{"formula": "Ba2GeSe4", "sg": "P21/m", "case": "+1% biaxial strain in the (100) plane", "xc": "DFT-r2SCAN", "longest distance from Ge to its first shell of neighbours [Å]": 2.365, "strain normal to the (100) plane [%]": -1.170}